DFT results

Cd2HgTe3 (100) surface (space group I-4m2, tetragonal), 7.1 Å film / WC (remark: doubtful: it includes the strain energy of another functional's geometry) / specific surface energy 0.2 J m-2
Ta2TiC3 (001) surface (space group Immm, orthorhombic), 14.0 Å film / LDA (remark: doubtful: it includes the strain energy of another functional's geometry) / specific surface energy 4.2 J m-2
Zintl phase NaTl (001) surface, 9.3 Å film / PBEsol / specific surface energy 0.4 J m-2
rocksalt NbC (001) surface, 6.7 Å film / SevenNet-l3i5 (machine-learned potential) / specific surface energy 1.8 J m-2 [experiment: NbC (Fm-3m): mean surface energy 2.35 J/m²]
InGaZnO4 (11-20) surface (space group R3m, rhombohedral), 8.4 Å film / r2SCAN+rVV10 / specific surface energy 1.4 J m-2
ordered Hf0.5Zr0.5N (11-20) surface (space group P-6m2, hexagonal), 7.9 Å film / PBE (remark: doubtful: it includes the strain energy of another functional's geometry) / specific surface energy 2.6 J m-2
CaCd2Sb2 (10-11) surface (space group P-3m1, trigonal), 14.2 Å film / MACE-MPA-0 (machine-learned potential) / specific surface energy 0.5 J m-2
TiTaSi4 (010) surface (space group Amm2, orthorhombic), 3.5 Å film / PW91 (remark: doubtful: it includes the strain energy of another functional's geometry) / specific surface energy 1.9 J m-2
CoNiGe2 (100) surface (space group Pmn21, orthorhombic), 5.1 Å film / SevenNet-0 (machine-learned potential) / specific surface energy 1.3 J m-2
La2Sb (100) surface (space group I4/mmm, tetragonal), 9.1 Å film / PBEsol / specific surface energy 0.9 J m-2
In (10-11) surface (space group R-3m, rhombohedral), 8.6 Å film / WC (remark: doubtful: it includes the strain energy of another functional's geometry) / specific surface energy 0.4 J m-2 [experiment: In (phase not stated): mean surface energy 0.674 J/m² (high temperature, printed temperature unit doubtful)]
Cd2Hg3Se2Te3 (010) surface (space group Cm, monoclinic), 9.2 Å film / PBE+D4 (remark: doubtful: it includes the strain energy of another functional's geometry) / specific surface energy 0.3 J m-2
InGaAlN3 (010) surface (space group Cm, monoclinic), 9.8 Å film / PBEsol / specific surface energy 1.7 J m-2
FeSeS (100) surface (space group Pmn21, orthorhombic), 5.2 Å film / PBEsol (remark: doubtful) / specific surface energy 1.4 J m-2
C54-TiSi2 (100) surface, 3.6 Å film / PET-OMat-S (machine-learned potential) / specific surface energy 1.9 J m-2
zincblende NbN (110) surface, 8.4 Å film / LDA (remark: doubtful: it includes the strain energy of another functional's geometry) / specific surface energy 1.6 J m-2
ordered Al0.5Ga0.5As (100) surface (space group P-4m2, tetragonal), 6.1 Å film / LDA (remark: doubtful: it includes the strain energy of another functional's geometry) / specific surface energy 0.9 J m-2
GaP (110) surface, 9.6 Å film / PET-MAD-S 1.6 (machine-learned potential) / specific surface energy 0.9 J m-2 [experiment: surface energy 1.9 J/m² (zinc-blende, (110) face)]
wurtzite InAs (10-10) surface, 14.9 Å film / LAK (remark: doubtful: it includes the strain energy of another functional's geometry) / specific surface energy 0.5 J m-2 [experiment: InAs (F-43m): surface energy 0.43 J/m² (single crystal, (110) face, indentation)]
B3N2P (space group Imm2), (100) surface, 6.9 Å film / PET-OMat-S+D3(BJ) (machine-learned potential) / specific surface energy 1.6 J m-2
TaTiSi2 (010) surface (space group Pmc21, orthorhombic), 14.9 Å film / PBEsol / specific surface energy 2.8 J m-2
TiSi2-type TiGe2 (010) surface, 6.4 Å film / vdW-DF2 (remark: doubtful: it includes the strain energy of another functional's geometry) / specific surface energy 0.7 J m-2
AuCuAl4 (110) surface (space group Cmme, orthorhombic), 8.8 Å film / LDA (remark: doubtful: it includes the strain energy of another functional's geometry) / specific surface energy 1.1 J m-2
wurtzite BeO (space group P63mc), (11-20) surface, 13.5 Å film / PBEsol / specific surface energy 1.6 J m-2
Ni2Cu5 (100) surface (space group C2/m, monoclinic), 4.1 Å film / r²SCAN / specific surface energy 2.0 J m-2
GeTe (100) surface (space group Pnma, orthorhombic), 12.0 Å film / MACE-MPA-0 (machine-learned potential) / specific surface energy 0.1 J m-2
Ti2CN (space group R-3m), (10-10) surface, 5.2 Å film / r²SCAN (remark: doubtful: it includes the strain energy of another functional's geometry) / specific surface energy 3.8 J m-2
ordered Zr0.5Ti0.5O2 (100) surface (space group I-4m2, tetragonal), 3.9 Å film / MACE-MPA-0 (machine-learned potential) / specific surface energy 0.5 J m-2
Ga2NP (11-20) surface (space group P3m1, trigonal), 5.3 Å film / PET-OMAD-S (machine-learned potential) / specific surface energy 0.7 J m-2
LiBiO3 (11-20) surface (space group R-3c, rhombohedral), 8.2 Å film / PBE / specific surface energy 1.0 J m-2
Si2GeN4 (010) surface (space group P21/m, monoclinic), 6.0 Å film / PBE / specific surface energy 2.3 J m-2
Pb3SeTe2 (110) surface (space group I4/mmm, tetragonal), 9.5 Å film / PBE+rVV10L (remark: doubtful: it includes the strain energy of another functional's geometry) / specific surface energy 0.3 J m-2